Computed values

crystal  system  theory  remark  result
surface reaction CH₂C(O)CHCCH_ads → CH₂C(O)CHCC_ads + H_ads on RuAl(110), Al/Ru termination  -  rev-vdW-DF2  -  d(C–H) at the transition state for the bond being cleaved 1.54 Å; absolute value of the transition-state imaginary frequency, frozen slab 860 1/cm; net adsorbate charge at the transition state from Bader analysis -1.94 e; zero-point energy contribution to the forward activation barrier -0.13 eV
the reaction Ir(acac)3* → Ir(CH3C(O)CC(CH3)O)(acac)2* + H* on Ir(211) precovered with 5.5 CO per nm²  1.82 nm² cell, acac: acetylacetonate  rev-vdW-DF2  -  d(C–H) at the transition state for the bond being cleaved 1.58 Å; absolute value of the transition-state imaginary frequency, frozen slab 798 1/cm; net adsorbate charge at the transition state from Bader analysis -0.16 e; zero-point energy contribution to the forward activation barrier -0.18 eV
surface reaction C₂H₅_ads → CH₃CH_ads + H_ads on HfN(100), Hf/N termination  -  rev-vdW-DF2  -  d(C–H) at the transition state for the bond being cleaved 1.93 Å; absolute value of the transition-state imaginary frequency, frozen slab 695 1/cm; net adsorbate charge at the transition state from Bader analysis -1.03 e; zero-point energy contribution to the forward activation barrier -0.16 eV
the reaction Ni(EtCp)2* → Ni(cyclo[C(CHCH3)CHCHCHCH])(EtCp)* + H* on Ni/Si-terminated NiSi(010) (axes b < a < c)  -  rev-vdW-DF2  -  d(C–H) at the transition state for the bond being cleaved 1.94 Å; absolute value of the transition-state imaginary frequency, frozen slab 121 1/cm; net adsorbate charge at the transition state from Bader analysis -1.41 e; zero-point energy contribution to the forward activation barrier -0.17 eV
reaction Ru(hfac)2(CO)2* → Ru(CF3C(O)CC(CF3)O)(hfac)(CO)2* + H* on Ru(0001) precovered with 12.6 Si per nm²  1.59 nm² cell, hfac: hexafluoroacetylacetonate  rev-vdW-DF2  the layer has a lower arrangement that the search missed; the layer rearranges into a lower form than its reference; the search may have missed a lower arrangement of the layer  d(C–H) at the transition state for the bond being cleaved 1.56 Å; absolute value of the transition-state imaginary frequency, frozen slab 1279 1/cm; net adsorbate charge at the transition state from Bader analysis -3.52 e
CHCHCHCHCHC* → CHCCHCHCHC* + H* on Pt(111)  -  rev-vdW-DF2  -  d(C–H) at the transition state for the bond being cleaved 1.34 Å; absolute value of the transition-state imaginary frequency, frozen slab 770 1/cm; net adsorbate charge at the transition state from Bader analysis -0.11 e; zero-point energy contribution to the forward activation barrier -0.17 eV
chd* → cyclo[CH₂CHCHCHCHCH]* + H* over molybdenum (110) precovered with 5.3 bromine atoms per nm²  1.12 nm² cell, chd: 1,3-cyclohexadiene  rev-vdW-DF2  the layer rearranges into a higher form than its reference, and a lower one may exist  d(C–H) at the transition state for the bond being cleaved 1.53 Å; absolute value of the transition-state imaginary frequency, frozen slab 897 1/cm; net adsorbate charge at the transition state from Bader analysis -1.06 e; zero-point energy contribution to the forward activation barrier -0.13 eV
dissociation of adsorbed cyclo[C(CH₃)CH₂CH₂CH₂CH₂] into cyclo[C(CH₃)CH₂CH₂CH₂CH]* and H* on Rh(100)  -  rev-vdW-DF2  -  d(C–H) at the transition state for the bond being cleaved 1.44 Å; absolute value of the transition-state imaginary frequency, frozen slab 340 1/cm; net adsorbate charge at the transition state from Bader analysis 0.02 e; zero-point energy contribution to the forward activation barrier -0.09 eV
reaction Ti(C6H6)2* → Ti(cyclo[CCHCHCHCHCH])(C6H6)* + H* on Si-terminated C54-TiSi2(111) precovered with 17.6 Ti per nm²  surface cell area 1.82 nm²  rev-vdW-DF2  the surface itself rearranges  d(C–H) at the transition state for the bond being cleaved 1.48 Å; absolute value of the transition-state imaginary frequency, frozen slab 921 1/cm
CH₂CHCHC(a) → CHCHCHC(a) + H(a) on the Al-terminated (101̄1) face of Ni₂Al₃  -  rev-vdW-DF2  -  d(C–H) at the transition state for the bond being cleaved 1.73 Å; absolute value of the transition-state imaginary frequency, frozen slab 938 1/cm; net adsorbate charge at the transition state from Bader analysis -3.22 e; zero-point energy contribution to the forward activation barrier -0.15 eV
reaction Co(tmeda)Cl2* → Co(CH3N(CH3)CH2CHN(CH3)CH3)Cl2* + H* on Si-terminated CoSi2(111) precovered with 8.1 Cl per nm²  1.49 nm² cell, tmeda: tetramethylethylenediamine  rev-vdW-DF2  the barrier may be far too high, as the path may not begin at the reactant's lowest pose; the surface itself rearranges  d(C–H) at the transition state for the bond being cleaved 1.66 Å; absolute value of the transition-state imaginary frequency, frozen slab 753 1/cm; net adsorbate charge at the transition state from Bader analysis 0.20 e; zero-point energy contribution to the forward activation barrier -0.17 eV
CH₃CHO(a) → CH₃CO(a) + H(a) on the Al-terminated (100) face of NiAl  -  rev-vdW-DF2  -  d(C–H) at the transition state for the bond being cleaved 1.71 Å; absolute value of the transition-state imaginary frequency, frozen slab 621 1/cm; net adsorbate charge at the transition state from Bader analysis -1.63 e; zero-point energy contribution to the forward activation barrier -0.16 eV
the reaction CHCHCHCHCCH* → CHCCHCHCHC* + H* on N/Ti-terminated TiN(100)  -  rev-vdW-DF2  -  d(C–H) at the transition state for the bond being cleaved 1.92 Å; absolute value of the transition-state imaginary frequency, frozen slab 643 1/cm; net adsorbate charge at the transition state from Bader analysis -0.93 e; zero-point energy contribution to the forward activation barrier -0.13 eV
CH₃C(C)CH* dissociating to CH₂C(C)CH* + H* on Al/Cu-terminated θ-CuAl₂(101)  -  rev-vdW-DF2  -  d(C–H) at the transition state for the bond being cleaved 1.80 Å; absolute value of the transition-state imaginary frequency, frozen slab 979 1/cm; net adsorbate charge at the transition state from Bader analysis -3.01 e; zero-point energy contribution to the forward activation barrier -0.20 eV
reaction Co(acac)2* → Co(CH3C(O)CHC(CH2)O)(acac)* + H* on Co/Si-terminated CoSi(100) precovered with 10.2 H per nm²  1.56 nm² cell, acac: acetylacetonate  rev-vdW-DF2  -  d(C–H) at the transition state for the bond being cleaved 1.78 Å; absolute value of the transition-state imaginary frequency, frozen slab 455 1/cm; net adsorbate charge at the transition state from Bader analysis -0.52 e; zero-point energy contribution to the forward activation barrier -0.17 eV
reaction HfCp2* → Hf(cyclo[CCHCHCHCH])(Cp)* + H* on Si-terminated HfSi(210) (axes b < c < a)  -  rev-vdW-DF2  -  d(C–H) at the transition state for the bond being cleaved 1.47 Å; absolute value of the transition-state imaginary frequency, frozen slab 881 1/cm; net adsorbate charge at the transition state from Bader analysis -0.09 e; zero-point energy contribution to the forward activation barrier -0.15 eV
reaction Ti(CH3)Cl3* → Ti(CH2)Cl3* + H* on Al-terminated γ-TiAl(110) precovered with 3.7 CH3CH(CH2)CH3 per nm²  surface cell area 1.37 nm²  rev-vdW-DF2  the barrier may be too high, as the path starts above the reactants' lowest state; the surface itself rearranges; the layer rearranges into a higher form than its reference, and a lower one may exist; may include a further rebuilding of the surface  d(C–H) at the transition state for the bond being cleaved 1.48 Å; absolute value of the transition-state imaginary frequency, frozen slab 1055 1/cm; net adsorbate charge at the transition state from Bader analysis -2.42 e; zero-point energy contribution to the forward activation barrier -0.18 eV